Simulation summary

- Na2KSbS4 (I-42m), (001) slab, 7.8 Å thin film: HSE06@PBE E_vac − E_CBM 3.48 eV
- Sn3GeO8 (Cmmm), In_{Sn} center (site 2 of 2), 1-in-6 replacement: GGA-PBEsol substitution energy E_sub 2.16 eV
- Al2Ni (P-3m1), (11-20) slab, 4.2 Å thin film: GGA-PBEsol average DOS within approximately ±0.2 eV of the Fermi level 0.579 states/eV per atom
- LaYO3 (Cm), neutral La vacancy, under +4.5% of biaxial strain in the (10-10) plane, 30-atom cell: GGA-PBE calculated width of the largest electronic gap close to E_F 3.939 eV, calculated gap between the highest occupied and lowest unoccupied levels 0.000 eV
- Ge4Te3Se, freestanding sheet: GGA-PBE VBM depth below vacuum 4.29 eV
- WTiO5 (Pmc21): HSEsol calculated width of the largest electronic gap close to E_F 3.568 eV, calculated gap between the highest occupied and lowest unoccupied levels 3.568 eV
- MoWTe2Se2, freestanding sheet: GGA-PBE (remark: doubtful: it includes the strain energy of another functional's geometry) formation energy -0.35 eV/atom
- LaIn3 (Pm-3m): GGA-PBE average DOS within approximately ±0.2 eV of the Fermi level 0.569 states/eV per atom, average Fermi velocity 4.583 10⁵ m/s
- MoWSi4 (I41/amd), (001) slab, 7.8 Å thin film: GGA-PBEsol average DOS within approximately ±0.2 eV of the Fermi level 0.503 states/eV per atom
- Mg2Na2SbAs (Pmma), (110) slab, 9.0 Å thin film: HSE E_vac − E_CBM 2.90 eV
- GeSi3 (R-3): BLYP average DOS within approximately ±0.4 eV of the Fermi level 0.111 states/eV per atom
- Nb2CN (P4/mmm), (110) surface, 6.6 Å film: GGA-PBEsol work function Φ 3.48 eV
- wurtzite InAs, (10-10) slab, 11.2 Å thin film: WC (remark: doubtful: it includes the strain energy of another functional's geometry) surface energy σ 0.48 J/m2 [experiment: InAs (F-43m): surface energy 0.43 J/m² (single crystal, (110) face, indentation)]
- MoSeTe (R3m), freestanding sheet, thickness of 3 layers: HSE06@PBE (remark: doubtful) VBM depth below vacuum 3.68 eV
- MnS (Fm-3m): GGA-PBEsol average DOS within approximately ±0.4 eV of the Fermi level 0.715 states/eV per atom, spin polarization ratio near the Fermi energy -26.10 %, largest atomic spin magnetic moment 3.276 Bohr magnetons [experiment: MnS (α, Fm-3m): ordered moment 5 μB (for Mn, 4.2 K)]
- tetragonal WSrO4, P_{O} center, 1-in-16 replacement: r²SCAN total magnetic moment per cell 1 Bohr magnetons, largest atomic spin magnetic moment 0.326 Bohr magnetons
- ZnCdCl4 (P2/m), freestanding sheet, thickness of 2 layers: PBE+D3(BJ) calculated minimum direct energy gap 3.909 eV
- Ni2PtCoMo4 (P4/mmm): GGA-PBEsol total magnetic moment per atom 0.14 μ_B/atom
- GeCrTe3 (R-3), freestanding sheet, 1-layer: HSE calculated electronic band gap 0.99 eV [experiment: bulk GeCrTe3 (R-3): band gap 0.6 eV (indirect, approximate)]
- Sn3S2Se4 (C2/m): PBE+D3(BJ) hole effective mass (harmonic mean over directions) 0.813 m_e
- Al10RuTi5 (P4mm): LAK (remark: doubtful: it includes the strain energy of another functional's geometry) formation energy -0.48 eV/atom
- CrTa3Te8, freestanding sheet: GGA-PBE (remark: not the ground state) work function Φ 4.61 eV
- SnSi5 (P3m1), (11-20) slab, H-terminated 6.0 Å slab: HSE06@PBE calculated minimum direct energy gap 2.108 eV
- PdCo (C2/m): GGA-PBE lattice constant a 8.945 Å, b-axis lattice constant 2.681 Å, c-axis lattice parameter 4.571 Å, ρ_calc 10.29 g/cm³, mean nearest-neighbour distance 2.539 Å, conventional-cell β 103.3 degrees
- ZrGeO4 (Cmmm), (010) surface, 13.4 Å film: GGA-PBE (remark: doubtful: it includes the strain energy of another functional's geometry) surface energy σ 0.90 J/m2
- AlScCu2O4 (P2/m), Cu_{Al} (q = 0) center, supercell size: 32 atoms: GGA-PBEsol total magnetic moment per cell 1.977 Bohr magnetons, largest atomic spin magnetic moment 0.674 Bohr magnetons
- Cu2NF (P-4m2), O_{F} center, x_O = 25%: GGA-PBEsol average DOS within approximately ±0.4 eV of the Fermi level 0.363 states/eV per atom
- AlGaInP3 (Cm), (010) slab, 8.0 Å thin film: HSE06@PBE calculated minimum direct energy gap 2.322 eV
- Nb2TaN3 (Amm2), S_{N} center (next to 2 Nb and 4 Ta), x_S = 16.7%: GGA-PBEsol average DOS within approximately ±0.4 eV of the Fermi level 0.191 states/eV per atom
- B2 NiGa (Pm-3m), Cu substituting for Ni, 1 in 16: GGA-PBE lattice constant a 2.924 Å, average nearest-neighbor distance at the 8-coordinate dopant site 2.568 Å, volumetric strain based on volume per atom 0.581 %
- Cu3AgCo (Imm2), (010) slab, 7.3 Å thin film: GGA-PBE total magnetic moment per atom 0.36 μ_B/atom
- LiPt2 (Fd-3m), Bi substituting for Li, 12.5% Bi: GGA-PBE (remark: doubtful) average DOS within approximately ±0.4 eV of the Fermi level 0.373 states/eV per atom